DFT results

Compound	Case	Functional	Remark	Core-level Mo 3d5/2 binding energy (from the Fermi level, calibrated to one measured line) [eV]	Core-level Mo 3d5/2 binding-energy shift (relative to the substrate's own line) [eV]	Initial-state part of the Mo 3d5/2 shift (relative to the substrate's own line) [eV]	Final-state (screening) part of the Mo 3d5/2 shift (relative to the substrate's own line) [eV]
bare Mo(110)	surface Mo atom (bonded to 10 Mo, and to C of the adsorbate; level with the adsorbate-free surface's top heavy atom; one of 2 alike) beside the adsorbed product of the step GaMe3 → GaMe2* + Me*, coverage 0.89 per nm²	r2SCAN ΔSCF on r2SCAN+rVV10 geometries	its lab check passed, but had no case like this; the product may have lower forms	227.76	-0.14	0.00	-0.14